According to r²SCAN, Sc₂RuGa (P4/mmm) has a mean Bader charge (Sc) of 1.49 e, a mean Bader charge (Ru) of -1.74 e and a mean Bader charge (Ga) of -1.23 e.
According to r2SCAN+U, Mn₃TiO₆ (P1) has a mean Bader charge (Mn) of 1.74 e, a mean Bader charge (Ti) of 2.37 e and a mean Bader charge (O) of -1.26 e.
According to r²SCAN, Sc₆RhSe₂ (P-62m) has a mean Bader charge (Sc) of 1.19 e, a mean Bader charge (Rh) of -3.53 e and a mean Bader charge (Se) of -1.81 e.
At the r2SCAN+U level, Sr4MnTiO8 (Cmmm) shows a mean Bader charge (Sr) of 1.59 e, a mean Bader charge (Mn) of 2.00 e, a mean Bader charge (Ti) of 2.34 e and a mean Bader charge (O) of -1.34 e.
At the r²SCAN level, HoMo3B7 (Pnma) shows a mean Bader charge (Ho) of 1.58 e, a mean Bader charge (Mo) of 0.86 e and a mean Bader charge (B) of -0.60 e.
At the r2SCAN+rVV10 level, C₄H₇ClN₂Na₂O₄S (Imma) shows a mean Bader charge (Na) of 0.89 e, a mean Bader charge (C) of 0.83 e, a mean Bader charge (O) of -1.29 e, a mean Bader charge (N) of -1.33 e, a mean Bader charge (H) of 0.50 e and a mean Bader charge (S) of -0.01 e.
At the r²SCAN level, Tl₂PdF₄ (C2/m) shows a mean Bader charge (Tl) of 0.88 e, a mean Bader charge (Pd) of 1.06 e and a mean Bader charge (F) of -0.70 e.
According to r²SCAN, KIn2F7 (Immm) has a mean Bader charge (K) of 0.92 e, a mean Bader charge (In) of 2.23 e and a mean Bader charge (F) of -0.77 e.
At the r²SCAN level, Ce₂SnS₅ (Pbam) shows a mean Bader charge (Ce) of 1.90 e, a mean Bader charge (Sn) of 1.66 e and a mean Bader charge (S) of -1.09 e.
At the r²SCAN level, Cu6As (R-3m) shows a mean Bader charge (Cu) of 0.07 e and a mean Bader charge (As) of -0.44 e.
At the r²SCAN level, Sr₄Tl₂N (I4₁/amd) shows a mean Bader charge (Sr) of 1.29 e, a mean Bader charge (Tl) of -1.56 e and a mean Bader charge (N) of -2.04 e.
According to r²SCAN, Y₂AgSi (Amm2) has a mean Bader charge (Y) of 1.66 e, a mean Bader charge (Ag) of -1.58 e and a mean Bader charge (Si) of -1.75 e.